[LDA] orthorhombic TiPSe (Immm, orthorhombic): density of states within about 0.2 eV of the Fermi energy = 0.171 states/eV per atom
[MVS] Cu₂Sn₃ intermetallic, (0001)-oriented film, around 13 angstroms thick, outermost tin swapped out for indium (remark: doubtful): density of states within about 0.2 eV of the Fermi energy = 0.379 states/eV per atom
[HSEsol] monoclinic NbMo₂Se₆ (niobium molybdenum selenide) (Cm, monoclinic), two-dimensional (2D) nanosheet, layer count 2: density of states within about 0.2 eV of the Fermi energy = 0.352 states/eV per atom
[r2SCAN] tetragonal MgNb₂Ir₂ intermetallic (P4/mbm, tetragonal), (1 0 0) face, 11.5 Å thick: density of states within about 0.2 eV of the Fermi energy = 0.900 states/eV per atom